First-principles data

Q: What does PBE+D3(BJ) give for IIn$_2$P [R3m] (at p = 2 GPa)?
A: The orientationally averaged effective hole mass (harmonic average) is 0.382 mₑ.